DFT (r2SCAN) gives Al on Ga's site next to interstitial F in InGaZnO4 (P2/m) (Ga and Zn ordered in rows, charge -1) (remark: such values missed their lab check, which had only other elements) an average change in zinc 2p binding energy from its perfect-crystal value for 2 atoms 2.5 Å from the defect center (initial-state approximation) of -0.58 eV, an In 3d XPS binding energy shift from the pristine host (initial-state approximation, one atom 3.2 Å away from the defect center) of -0.18 eV, an average change in zinc 2p binding energy from its perfect-crystal value for 2 atoms 3.2 Å from the defect center (initial-state approximation) of -0.46 eV and a Ga 2p XPS binding energy shift from the pristine host (initial-state approximation, one atom 3.9 Å away from the defect center) of -0.27 eV.
DFT (r2SCAN) gives Ag substituting for Zn adjacent to S substituting for O in B4 ZnO (q = -1) (remark: such values missed their lab check, which had only other elements) an average change in zinc 2p binding energy from its perfect-crystal value for 3 atoms 2.9 Å from the defect center (initial-state approximation) of 0.07 eV, a Zn 2p XPS binding energy shift from the pristine host (initial-state approximation, one atom 3.1 Å away from the defect center) of -0.43 eV, an average change in zinc 2p binding energy from its perfect-crystal value for 3 atoms 3.3 Å from the defect center (initial-state approximation) of -0.49 eV, an average change in zinc 2p binding energy from its perfect-crystal value for 2 atoms 3.6 Å from the defect center (initial-state approximation) of -0.35 eV, a Zn 2p XPS binding energy shift from the pristine host (initial-state approximation, one atom 3.8 Å away from the defect center) of -0.41 eV and a Zn 2p XPS binding energy shift from the pristine host (initial-state approximation, one atom 3.9 Å away from the defect center) of -0.38 eV.